{"formula": "molybdite (molybdenum trioxide)", "case": "two-dimensional crystal, layer count 1", "xc": "rev-vdW-DF2", "directionally averaged hole effective mass (harmonic mean) [m_0]": 1.194}